Task: estimate the r2SCAN+rVV10 result for Sr2CrN3(0 0 1) surface [P-1, no. 2] (6.0 Å film).
Answer: calculated minimum direct band gap 1.619 eV

Task: estimate the hybrid DFT (HSE06) result for AuAg4 [I4/m, no. 87].
Answer: N(E) within ~0.2 eV of EF 0.226 states/eV per atom

Q: What does DFT (r2SCAN) give for Pd2Ni6N [Fm-3m, no. 225]?
A: The N(E) within ~0.2 eV of EF is 1.264 states/eV per atom.

Task: estimate the TASK result for Ga substituting for Ge in Sr3GeO5 [I4/mcm] (1 in 4).
Answer: cell spin magnetic moment 1 μB and largest single-site spin moment (m_max) 0.203 μB

Task: estimate the DFT (r2SCAN) result for Hf3Rh2NiGa3(10-10) surface [P-62m, no. 189] (6.1 Å film).
Answer: average nearest-neighbor distance ⟨dNN⟩ 2.565 Å, film thickness measured between the outermost atomic centers 4.480 Å and shortest interatomic distance 2.445 Å

Q: What does DFT (PBEsol) give for Hf2ZrNi [P4/mmm] (remark: without LO-TO splitting)?
A: The highest optical phonon frequency at Γ is 192 1/cm.

Q: What does DFT (r2SCAN) give for Ni2CuGe4(10-11) surface [R-3m, no. 166] (9.8 Å film)?
A: The vacuum work function is 4.8 eV.

Q: What does PET-OMat-S (machine-learned potential) give for a neutral Co-on-Ir antisite in TiIrCo2 [P4/mmm] (32-atom cell, from the pure elements)?
A: The formation energy is 0.8 eV.